SrIr₆Ge₃Si in #187
functional: r²SCAN
nearest neighbours (Ir–Si): 2.44 Å
nearest neighbours (Ir–Ge): 2.48 Å
nearest neighbours (Sr–Ge): 3.10 Å